Simulation summary

DFT-PBEsol run on D022 vanadium trialuminide (No. 139), substitutional Fe on the vanadium site, 20% Fe doping finished: N(E) within ~0.4 eV of EF = 0.384 states/eV per atom, spin polarization near EF = -14.14 %, net magnetic moment of the simulation cell (spin only) = 1.754 Bohr magnetons, largest atomic spin magnetic moment = 1.548 Bohr magnetons